First-principles data

| crystal | space group | method | result |
|---|---|---|---|
| orthorhombic Ca2Cu3 | Cmce, #64 | r2SCAN meta-GGA | plasma frequency 4.53 eV; rms Fermi velocity 5.74 ×10⁵ m/s; resistivity times mean free path 14.7 ×10⁻¹⁶ Ω m²; lowest plasma frequency 3.31 eV; highest plasma frequency 5.30 eV; resistivity times mean free path along best axis 11.5 ×10⁻¹⁶ Ω m² |
| tetragonal NbRh4Pt4 | I4/mmm, #139 | r2SCAN meta-GGA | plasma frequency 5.38 eV; rms Fermi velocity 4.49 ×10⁵ m/s; resistivity times mean free path 8.05 ×10⁻¹⁶ Ω m²; lowest plasma frequency 5.35 eV; highest plasma frequency 5.45 eV; resistivity times mean free path along best axis 7.65 ×10⁻¹⁶ Ω m² |
| L12 TiRh3 | - | r2SCAN meta-GGA | plasma frequency 6.08 eV; rms Fermi velocity 4.92 ×10⁵ m/s; resistivity times mean free path 7.13 ×10⁻¹⁶ Ω m² |
| orthorhombic TaOsTe4 | Pmn21, #31 | r2SCAN+rVV10 | plasma frequency 1.63 eV; rms Fermi velocity 2.81 ×10⁵ m/s; resistivity times mean free path 56.3 ×10⁻¹⁶ Ω m²; lowest plasma frequency 0.80 eV; highest plasma frequency 2.48 eV; resistivity times mean free path along best axis 26.4 ×10⁻¹⁶ Ω m² |
| Ti4Ni3Zn | R-3m | r2SCAN meta-GGA | plasma frequency 2.63 eV; rms Fermi velocity 2.04 ×10⁵ m/s; resistivity times mean free path 15.5 ×10⁻¹⁶ Ω m²; lowest plasma frequency 2.26 eV; highest plasma frequency 2.80 eV; resistivity times mean free path along best axis 13.8 ×10⁻¹⁶ Ω m² |
| cubic ZrTiCoIr | F-43m, #216 | r2SCAN meta-GGA | plasma frequency 3.85 eV; rms Fermi velocity 3.83 ×10⁵ m/s; resistivity times mean free path 13.6 ×10⁻¹⁶ Ω m²; spin polarisation of current 24 % |
| tetragonal YGeSe | P4/nmm, #129 | r2SCAN meta-GGA | plasma frequency 5.30 eV; rms Fermi velocity 8.68 ×10⁵ m/s; resistivity times mean free path 18.1 ×10⁻¹⁶ Ω m²; lowest plasma frequency 0.94 eV; highest plasma frequency 6.46 eV; resistivity times mean free path along best axis 12.4 ×10⁻¹⁶ Ω m² |
| triclinic Hg2HfCl5 | P-1, #2 | r2SCAN+rVV10 | plasma frequency 2.43 eV; rms Fermi velocity 10.1 ×10⁵ m/s; resistivity times mean free path 84.3 ×10⁻¹⁶ Ω m²; lowest plasma frequency 0.15 eV; highest plasma frequency 4.17 eV; resistivity times mean free path along best axis 28.7 ×10⁻¹⁶ Ω m² |
| hexagonal TiFe6Ge6 | P6/mmm, #191 | r2SCAN meta-GGA | plasma frequency 0.76 eV; rms Fermi velocity 1.70 ×10⁵ m/s; resistivity times mean free path 187 ×10⁻¹⁶ Ω m²; lowest plasma frequency 0.69 eV; highest plasma frequency 0.86 eV; resistivity times mean free path along best axis 150 ×10⁻¹⁶ Ω m² |
| trigonal Ba3YIn2O6 | P-3m1, #164 | r2SCAN meta-GGA | plasma frequency 1.51 eV; rms Fermi velocity 2.68 ×10⁵ m/s; resistivity times mean free path 59.6 ×10⁻¹⁶ Ω m²; lowest plasma frequency 0.59 eV; highest plasma frequency 1.80 eV; resistivity times mean free path along best axis 42.4 ×10⁻¹⁶ Ω m² |
| Chevrel-phase KMo6S8 | - | r2SCAN meta-GGA | plasma frequency 1.41 eV; rms Fermi velocity 1.68 ×10⁵ m/s; resistivity times mean free path 45.6 ×10⁻¹⁶ Ω m²; lowest plasma frequency 1.38 eV; highest plasma frequency 1.42 eV; resistivity times mean free path along best axis 45.1 ×10⁻¹⁶ Ω m² |
| orthorhombic La2Pt4In5 | Fmmm, #69 | r2SCAN meta-GGA | plasma frequency 3.59 eV; rms Fermi velocity 5.70 ×10⁵ m/s; resistivity times mean free path 23.3 ×10⁻¹⁶ Ω m²; lowest plasma frequency 2.78 eV; highest plasma frequency 4.00 eV; resistivity times mean free path along best axis 19.7 ×10⁻¹⁶ Ω m² |
| orthorhombic Rb2NiMnSe4 | Fddd, #70 | r2SCAN+rVV10 | plasma frequency 1.78 eV; rms Fermi velocity 3.02 ×10⁵ m/s; resistivity times mean free path 50.3 ×10⁻¹⁶ Ω m²; lowest plasma frequency 0.30 eV; highest plasma frequency 2.99 eV; resistivity times mean free path along best axis 18.5 ×10⁻¹⁶ Ω m² |
| monoclinic TlCuSbSe3 | P21/m, #11 | r2SCAN+rVV10 | plasma frequency 2.10 eV; rms Fermi velocity 3.31 ×10⁵ m/s; resistivity times mean free path 38.8 ×10⁻¹⁶ Ω m²; lowest plasma frequency 1.22 eV; highest plasma frequency 2.65 eV; resistivity times mean free path along best axis 25.8 ×10⁻¹⁶ Ω m² |
| Sc3Ni4Al2 | C2/m | r2SCAN meta-GGA | plasma frequency 3.70 eV; rms Fermi velocity 3.66 ×10⁵ m/s; resistivity times mean free path 14.6 ×10⁻¹⁶ Ω m²; lowest plasma frequency 2.67 eV; highest plasma frequency 4.84 eV; resistivity times mean free path along best axis 9.34 ×10⁻¹⁶ Ω m² |
| YAu3Al | P21/m | r2SCAN meta-GGA | plasma frequency 4.21 eV; rms Fermi velocity 6.10 ×10⁵ m/s; resistivity times mean free path 18.2 ×10⁻¹⁶ Ω m²; lowest plasma frequency 3.46 eV; highest plasma frequency 4.65 eV; resistivity times mean free path along best axis 14.8 ×10⁻¹⁶ Ω m² |
| YCuZnGa2 | I-4m2 | r2SCAN meta-GGA | plasma frequency 6.21 eV; rms Fermi velocity 9.03 ×10⁵ m/s; resistivity times mean free path 12.1 ×10⁻¹⁶ Ω m²; lowest plasma frequency 5.75 eV; highest plasma frequency 7.04 eV; resistivity times mean free path along best axis 9.51 ×10⁻¹⁶ Ω m² |
| orthorhombic LaNb2N4 | Cmcm, #63 | r2SCAN meta-GGA | plasma frequency 2.67 eV; rms Fermi velocity 4.14 ×10⁵ m/s; resistivity times mean free path 31.2 ×10⁻¹⁶ Ω m²; lowest plasma frequency 1.22 eV; highest plasma frequency 4.08 eV; resistivity times mean free path along best axis 14.8 ×10⁻¹⁶ Ω m² |
| rhombohedral YAmN2 | R-3m, #166 | r2SCAN meta-GGA | plasma frequency 2.64 eV; rms Fermi velocity 2.89 ×10⁵ m/s; resistivity times mean free path 21.1 ×10⁻¹⁶ Ω m²; lowest plasma frequency 1.75 eV; highest plasma frequency 2.99 eV; resistivity times mean free path along best axis 16.4 ×10⁻¹⁶ Ω m² |
| tetragonal La6MgAg | I4/mmm, #139 | r2SCAN meta-GGA | plasma frequency 2.65 eV; rms Fermi velocity 3.14 ×10⁵ m/s; resistivity times mean free path 24.2 ×10⁻¹⁶ Ω m²; lowest plasma frequency 1.39 eV; highest plasma frequency 3.10 eV; resistivity times mean free path along best axis 18.1 ×10⁻¹⁶ Ω m² |
| PtSn6Sb | C2/m | r2SCAN meta-GGA | plasma frequency 3.16 eV; rms Fermi velocity 5.54 ×10⁵ m/s; resistivity times mean free path 29.3 ×10⁻¹⁶ Ω m²; lowest plasma frequency 3.00 eV; highest plasma frequency 3.33 eV; resistivity times mean free path along best axis 26.6 ×10⁻¹⁶ Ω m² |
| orthorhombic TiMo2Ge6 | C222, #21 | r2SCAN meta-GGA | plasma frequency 1.95 eV; rms Fermi velocity 2.62 ×10⁵ m/s; resistivity times mean free path 37.5 ×10⁻¹⁶ Ω m²; lowest plasma frequency 1.94 eV; highest plasma frequency 1.95 eV; resistivity times mean free path along best axis 34.8 ×10⁻¹⁶ Ω m² |
| tetragonal NiPt6Sn | P4/mmm, #123 | r2SCAN meta-GGA | plasma frequency 3.70 eV; rms Fermi velocity 3.07 ×10⁵ m/s; resistivity times mean free path 12.1 ×10⁻¹⁶ Ω m²; lowest plasma frequency 3.32 eV; highest plasma frequency 3.88 eV; resistivity times mean free path along best axis 11.1 ×10⁻¹⁶ Ω m² |
| tetragonal ZrNbRu2 | P4/mmm, #123 | r2SCAN meta-GGA | plasma frequency 4.89 eV; rms Fermi velocity 4.58 ×10⁵ m/s; resistivity times mean free path 10.5 ×10⁻¹⁶ Ω m²; lowest plasma frequency 4.68 eV; highest plasma frequency 4.99 eV; resistivity times mean free path along best axis 10.2 ×10⁻¹⁶ Ω m² |